DFT results

Crystal; Space group; Functional; Highest polar longitudinal optical phonon frequency [cm^-1]
Bi3AlS6; Cmc21; r2SCAN and r2SCAN+rVV10; 480